Calculations on the gas-phase dissociation MnEt(CO)4⁻ (rearranged) → Mn(CO)4⁻ + C2H5 with ωB97M-V//ωB97X-D3(BJ) (remark: not checked against measurements; far from the other functionals) yield a dissociation energy at 0 K of 2.00 eV.
Calculations on the reaction Pt(CH2)(CH3)2(Cp)* → Pt(CH3)2(Cp)* + CH2* on Pt(111) with harmonic transition-state theory on optB88-vdW//rev-vdW-DF2 (remark: the same calculation in rev-vdW-DF2 missed its lab check on barriers; an adsorbate's ring lies on the surface, and has nearly left its metal) yield a log10 of the forward rate constant in s⁻¹ (200 °C) of 10.1, a log10 of the forward rate constant in s⁻¹ (300 °C) of 10.6, a log10 of the forward rate constant in s⁻¹ (400 °C) of 11.0 and a log10 of the backward rate constant in s⁻¹ (300 °C, per site at unit coverages) of 6.2.
Calculations on an O atom (neighbours Ga at 1.85 Å (which has 4 O), Zn at 1.97 Å (3 O), Zn at 2.06 Å (3 O), Zn at 2.09 Å (5 O); 2.75 Å from the defect) at an O vacancy (charge 0; the missing O was bonded to 1 Ga and 2 Zn; nearest metals Ga at 1.5 Å, Zn at 1.6 Å, Zn at 2.0 Å, Ga at 3.1 Å and Zn at 3.6 Å) in amorphous Ga-Zn oxide (Ga:Zn = 1:2) (1 eV broadening, energy scale calibrated to ZnO's measured peak) with r²SCAN with a full core hole (remark: not checked against measurements; a learned potential made the glass) yield a peak cross-section of the O K-edge absorption (1st of 2 peaks) of 0.96 Mb and a peak cross-section of the O K-edge absorption (2nd of 2 peaks) of 0.57 Mb.
Calculations on a substrate-free Hf0.5Zr0.5O2 film 6 cation layers thick, cut parallel to the (-111) plane of the monoclinic P21/c crystal (Hf/Zr planar ordering, 2×1 surface supercell, bare, 2 La_Hf and 1 V_O per 88 Å² cell, dopants in the central layers) with r²SCAN+rVV10 (remark: not checked against measurements) yield a mean effective coordination number of La of 6.2, a mean bond length of La of 2.375 Å, a mean Bader charge of La of 2.13 e, a shortest distance from La to La of 3.77 Å, a shortest distance from La to O vacancy of 1.63 Å and a mean change in the bond vectors far from the dopants of 0.02 Å.
Calculations on Mg substituting for Ga adjacent to In substituting for Ga in wurtzite GaN (charge 0, spin 1/2, about C1 symmetry, nucleus: Mg with 4 N at 2.03 to 2.05 Å, part of the defect, 2.05 Å from the atom with the most spin) with r²SCAN on HSE06 geometries (remark: may not be the lowest state of this charge; the cell is far too small for this state; sensitive to the k-mesh) yield a quadrupole coupling eQVzz/h of ²⁵Mg of 2.32 MHz and a net spin on the atom (in its Voronoi cell) of 0.001 electrons.
Calculations on an Ni atom dissolved interstitially in amorphous Al3O3N (q = +2, midgap Fermi level, mean over the most stable site in each supercell) with PBEsol on r²SCAN geometries (remark: not checked against measurements; a learned potential made the glass; the glass settled further in some cells) yield a solution energy (against bulk Ni) of 2.56 eV and a solution energy (against a free Ni atom) of -2.90 eV.
Calculations on SiH3Cl* on ScSi(010) (Sc/Si termination, cell with c < a < b) with optB88-vdW//rev-vdW-DF2 (remark: the same calculation in rev-vdW-DF2 missed its lab check on binding energies; some starts fell apart, so it may be short-lived) yield a harmonic free energy of adsorption at 10 Pa (200 °C) of -0.08 eV, a harmonic free energy of adsorption at 10 Pa (300 °C) of 0.17 eV and a harmonic free energy of adsorption at 10 Pa (400 °C) of 0.42 eV.
With r²SCAN+rVV10, we obtain for a parallel bilayer of H-WTe2 on HfS2 in AbC CaC stacking (sites labeled bottom to top, uppercase for anions and lowercase for cations, strained to the same lattice parameter) (remark: not checked against measurements; rough, as the gap is nearly or fully closed) an energy relative to AbC AbA stacking of 74.31 meV per unit cell, an interlayer spacing between the facing atomic planes of 3.888 Å and an electrostatic potential step (vacuum above minus below) of 274.8 mV.
Calculations on a Hf atom (bonded to 6 O at 1.97 to 2.70 Å and 1 N at 2.05 Å; bonded to the added N; 1.3 Å into the orthorhombic Hf0.5Zr0.5O2 from the interface) at an O vacancy with added N (charge -1; 0.3 Å into the orthorhombic Hf0.5Zr0.5O2 from the interface) in a stack of layer of (100)-oriented o-Hf0.5Zr0.5O2 with an amorphous SiO2 underlayer with HSE06 ΔSCF (remark: atoms' shifts narrowly missed their lab check; one small model of the interface; the alloy is an ordered stand-in; the frozen core made Hf's shifts 21% too large in test molecules) yield a core-level Hf 4f binding-energy shift (relative to the same atom without the defect) of -0.79 eV.
Calculations on the reaction Al(CH3)3* → Al(CH3)2* + CH3* on Al-terminated θ-CuAl2(001) precovered with 1.1 iPr-amd per nm² (1.83 nm² cell, iPr-amd: N,N'-diisopropylacetamidinate) with harmonic transition-state theory on r²SCAN+rVV10//rev-vdW-DF2 (remark: the same calculation in rev-vdW-DF2 missed its lab check on clean surfaces' barriers) yield a log10 of the forward rate constant in s⁻¹ (200 °C) of 8.3, a log10 of the forward rate constant in s⁻¹ (300 °C) of 8.9, a log10 of the forward rate constant in s⁻¹ (400 °C) of 9.4, a log10 of the backward rate constant in s⁻¹ (300 °C, per site at unit coverages) of 8.0 and a log10 of the reaction probability per collision from the gas (300 °C, if the layer doesn't block it) of -0.1.
Calculations on Si–N bond cleavage by HF2⁻ at Si(NH2)2-NH in the Si(NH2)2NH(SiH2NH)3 ring (silicon nitride cluster model) in aqueous solution (3 extra explicit H2O, [etchant] = 1 M, associative pathway) with LC-ωPBE-D3(BJ)/SMD//B3LYP-D4 (remark: this method missed its lab check; the change with temperature is unreliable; probably overstates the barrier, as another protonated group would leave first; ωB97M-V's Si-N barriers are far below those from measured etch rates) yield a log10 of the Eyring rate per bond in s⁻¹ (80 °C, 1 mol/L of etchant) of 4.0.
With r²SCAN ΔSCF on r²SCAN+rVV10 geometries, we obtain for an O atom (in C4H10AlO3; bonded to O and Al; accepting an H bond from O) of the adsorbed product of the step O-AlEt2* + O3 → O-AlEt(OOOEt)* (earlier: AlEt3 monomer binds at O-H and loses Et as C2H6) on silanol-terminated SiO2 (α-cristobalite, (101) face) with 4.9 single ≡Si–OH sites per nm² (coverage 0.61 × 10¹⁴ cm⁻²) (remark: its lab check passed, but had no case like this; the product may have lower forms) a core-level O 1s binding energy (from the vacuum level of the adsorbate-free surface, calibrated to one measured line) of 537.61 eV, a core-level O 1s binding-energy shift (relative to the substrate's own line) of -0.36 eV, an initial-state part of the O 1s shift (relative to the substrate's own line) of 0.29 eV and a final-state (screening) part of the O 1s shift (relative to the substrate's own line) of -0.65 eV.
With r²SCAN on r²SCAN+rVV10 geometries, we obtain for a surface Al atom (bonded to 8 Al, and to F of the adsorbate; 0.3 Å above the adsorbate-free surface's top heavy atom; one of 2 alike) beside reacted MoF6 (split into F4Mo (on Al) and 2 × F (on Al)) on uncovered (111) face of aluminum (coverage 0.91 × 10¹⁴ cm⁻²) (remark: other products may be lower) a Bader charge of Al (ground state) of 0.95 e, a Bader charge of Al (with the core hole, counting its charge) of -0.29 e and a range of the initial-state Al 2p3/2 shifts over the like atoms (highest less lowest) of 0.24 eV.
With HSE06-D3(BJ)//r²SCAN+rVV10 with a ωB97M-V cluster correction, we obtain for the etch step (*Ge)3GeCl + Cl2(g) → (*Ge)2GeCl2 + *GeCl (Cl2 breaking the Ge-Ge back bond) on H/Ge(111) at a coverage of one H on every top-layer Ge atom (1.25 nm² supercell) (remark: not checked against measurements) an adsorption energy before reaction (negative if bound) of -0.22 eV.
Calculations on rupture of the Si-O bond in the BSG cluster model Si(OH)3-OB(OH)2 by HF with H3PO4 (aq) (1 M pre-complexed etchant, +3 explicit H2O, associative route) with r²SCAN-D4/SMD//B3LYP-D4 (remark: this method missed its lab check) yield a Gibbs energy of the reactant complex relative to the separated reactants (25 °C) of 10.4 kJ/mol, a Gibbs energy of the first transition state relative to the separated reactants (Si-F forms and 2 H transfers, 25 °C) of 53.7 kJ/mol, a Gibbs energy of the first intermediate relative to the separated reactants (adduct, 25 °C) of 13.2 kJ/mol, a Gibbs energy of the second transition state relative to the separated reactants (H transfer, 25 °C) of 19.4 kJ/mol, a Gibbs energy of the second intermediate relative to the separated reactants (adduct, 25 °C) of 5.9 kJ/mol and a Gibbs energy of the third intermediate relative to the separated reactants (adduct, 25 °C) of 12.3 kJ/mol.
With HSE06-D3(BJ)//r²SCAN+rVV10, we obtain for the ligand transfer F* + SiCl4 → Cl* + SiFCl3, which hands Cl to a top Hf atom (originally bonded to 6 F; already with 2 Cl in place of as many F) on HfF4(100) (1.52 nm² cell) (remark: not checked against measurements) an adsorption energy before reaction (negative if bound) of -0.44 eV.
With PBEsol on HSE06 geometries, we obtain for interstitial H (charge -1; 3.8 Å into the amorphous SiO2 from the interface; nearest its centre are H at 0.0 Å, Si at 1.5 Å and O at 2.5 Å) in a stack of amorphous Al2O3 on amorphous SiO2 (remark: atoms' shifts narrowly missed their lab check; one small model of the interface; atoms move off their sites) an initial-state O 1s binding-energy shift caused by the defect (one atom 4.0 Å from the defect's centre) of -0.28 eV, an initial-state Si 2p binding-energy shift caused by the defect (one atom 4.0 Å from the defect's centre) of -0.71 eV and an initial-state Si 2p binding-energy shift caused by the defect (one atom 4.1 Å from the defect's centre) of -0.87 eV.
With r²SCAN+rVV10, we obtain for Ti_2/β-Si3N4(10-10) with surface NH2 and NH densities of 4.5 and 4.5 nm⁻², respectively (minimum-energy configuration found, non-reacted with the surface) (remark: this method missed its lab check; rests on an intact structure that is metastable against reacting with the surface; the flat form isn't level) an energy per atom relative to the bulk metal of 2.94 eV and a binding energy per atom against free atoms (positive if bound) of 1.94 eV.
Calculations on an O atom (bonded to 3 In and 1 Ga at 1.88 to 2.33 Å) in amorphous oxide of In and Ga in the atomic ratio 3:1 (melt-quench model no. 5, without defects) with LAK on r²SCAN geometries (remark: such values missed their lab check; a learned potential made the glass) yield a quadrupole coupling C_Q of ¹⁷O of -2.28 MHz.
Calculations on an O atom (bonded to 3 In at 2.06 to 2.13 Å) in amorphous multicomponent oxide with In, Ga and Zn cations in a mole ratio of 3:2:1 (melt-quench model no. 6, without defects) with LAK on r²SCAN geometries (remark: such values missed their lab check; a learned potential made the glass) yield a quadrupole coupling C_Q of ¹⁷O of 5.13 MHz.
Calculations on the reactant complex of the gas-phase abstraction Rh(MeCp)(chd) + O → Rh(cyclo[CH2CHCHCHCHCH])(MeCp) + OH (triplet; chd: 1,3-cyclohexadiene) with ωB97X-D3(BJ) yield a C-H distance (bond that the reaction breaks) of 1.10 Å, a C-H Mayer bond order (bond that the reaction breaks) of 0.92, a O-H distance (bond that the reaction forms) of 2.33 Å and a O-H Mayer bond order (bond that the reaction forms) of 0.00.
With RPBE//rev-vdW-DF2, we obtain for bond scission in adsorbed SiF3CH3 yielding SiF2CH3* + F* on the Ni/Si termination of NiSi(010) (Miller indices for b < a < c) an energy of the transition state relative to the gas-phase reactant of 1.26 eV.
With GGA-PBEsol, we obtain for a random distribution of V on the Mo sublattice of Mo (Im-3m, no. 229) (c = 6.0/100 per lattice site) a shortest distance from V to the nearest V of 2.68 Å, a shortest distance from V to the nearest Mo of 2.65 Å and a shortest distance from Mo to the nearest Mo of 2.65 Å.
Calculations on MoS2 (2H polytype, P63/mmc) containing 7.7×10²⁰ Re atoms per cm³ on 4.17% of its Mo lattice sites (bulk layered host at its undoped r2SCAN+rVV10 lattice constants, regularly spaced neutral dopants, without spin-orbit effects) with r²SCAN on r²SCAN+rVV10 geometries (remark: the same calculation in HSE06 missed its lab check) yield a theoretical change in the band gap (undoped host with as many electrons in jellium) of -0.004 eV.
With r²SCAN+rVV10, we obtain for the removal of one surface atom as RuF5(g) on initially unpassivated ruthenium (10-10) surface with fluorine adsorbed to an areal density of 13.1 atoms/nm² (surface unit cell of 0.92 nm²) (remark: not checked against measurements; an upper bound; its electronic state is in doubt; r2SCAN+rVV10's magnetism here may be an artefact) a removal energy (at the easiest site found, with any ligands taken from the surface) of 6.23 eV.
Calculations on the formation of [Hg(CH2N5)2(H2O)2] from [Hg(CH3N5)(OH)(H2O)2]⁺ and CH2N5⁻ in aqueous solution with loss of H2O (ligand, in any protonation state: 5-aminotetrazolate) with ωB97M-V/C-PCM//B3LYP-D4 with no outer waters (remark: the same calculation in ωB97M-V/SMD missed its lab check) yield a log10 of the binding constant at 25 °C of 9.5.
Calculations on an N atom (bonded to H and 2 C) of intact adsorbed imidazole on TiO2(001) (anatase, hydroxylated, terminal OH at 4.7 nm⁻²) (coverage 0.78 × 10¹⁴ cm⁻²) with HSE06 ΔSCF on r²SCAN+rVV10 geometries (remark: not checked against measurements; the real surface's full reconstruction is left out) yield a core-level N 1s binding-energy shift (relative to N bonded to H and 2 C in gaseous imidazole) of 0.44 eV.
With r²SCAN ΔSCF, we obtain for a Ga atom (with a share of the trapped electrons; neighbours O at 1.93, 1.95 and 2.14 Å; H at 1.80 Å; nearest metal Ga at 2.47 Å; 1.28 Å from the defect) at an O vacancy holding one H (charge -1; as H on metal; the missing O was bonded to 2 Ga and 1 Zn; nearest metals Ga at 1.3 Å, Ga at 1.7 Å, Zn at 2.1 Å, Ga at 3.0 Å and Ga at 3.5 Å) in amorphous In-Ga-Zn oxide (In:Ga:Zn = 1:4:1) (remark: not checked against measurements; a learned potential made the glass; metals trap two of the electrons, and in HSE06 such forms are almost never as stable as charge +1; without the cell's charged background, about 0.2 eV higher per unit of positive charge) a core-level Ga 2p binding-energy shift (relative to its element's mean in the defect-free film) of -0.49 eV.
Calculations on the etch step HBr(g) → Br (on 1 Al) + H (on 1 O), with the surface's O-Al and O-Al parted (HBr splitting its H-Br bond, starting over Al and O) on amorphous Al2O3 surface with 7.2 fluorine atoms per square nanometer (1.11 nm² supercell) with HSE06-D3(BJ)//r²SCAN+rVV10 (remark: not checked against measurements; a surface atom is also pulled from its site; one patch of a glass that a learned potential made; the surface is metastable, as it has a lower form) yield a reaction energy (from the separated reactants to the product) of -1.18 eV.
Calculations on the aqueous cleavage of the Si-O bond of Si(OSi(OH)3)F2-OSi(OH)3 (a cluster model of SiO2) by HF2⁻ (3 extra explicit H2O, [etchant] = 1 M, associative pathway) with PBE0-D3(BJ)/SMD//B3LYP-D4 (remark: this method missed its lab check) yield a Gibbs energy of the reactant complex relative to the separated reactants (25 °C) of -14.4 kJ/mol, a Gibbs energy of the first transition state relative to the separated reactants (Si-F forms, 25 °C) of 14.3 kJ/mol, a Gibbs energy of the first intermediate relative to the separated reactants (adduct, 25 °C) of -5.7 kJ/mol, a Gibbs energy of the second transition state relative to the separated reactants (Si-F forms and H transfer, 25 °C) of 22.6 kJ/mol, a Gibbs energy of the second intermediate relative to the separated reactants (adduct, 25 °C) of 2.8 kJ/mol and a Gibbs energy of the third intermediate relative to the separated reactants (adduct, 25 °C) of -5.1 kJ/mol.
Calculations on an O atom (bonded to 3 Ga at 1.83 to 1.89 Å) (the lower in coupling of 2 such) in amorphous oxide of Ga and Zn in the atomic ratio 5:1 (melt-quench model no. 8, without defects) with LAK on r²SCAN geometries (remark: such values missed their lab check; a learned potential made the glass) yield a quadrupole coupling C_Q of ¹⁷O of 5.72 MHz.
With LAK ΔSCF on r²SCAN geometries, we obtain for a Zn atom (with a share of the trapped electrons; neighbours O at 1.99, 2.04 and 2.09 Å; nearest metal Ga at 2.36 Å; 4.92 Å from the defect) at interstitial H (charge -1; as a hydroxyl; nearest metals Zn at 2.4 Å, Ga at 2.4 Å, Ga at 2.6 Å, Ga at 2.8 Å and Zn at 3.1 Å) in amorphous multicomponent oxide with In, Ga and Zn cations in a mole ratio of 1:3:6 (remark: not checked against measurements; a learned potential made the glass; metals trap two of the electrons, and in HSE06 such forms are almost never as stable as charge +1; without the cell's charged background, about 0.2 eV higher per unit of positive charge) a core-level Zn 2p binding-energy shift (relative to its element's mean in the defect-free film) of -0.08 eV.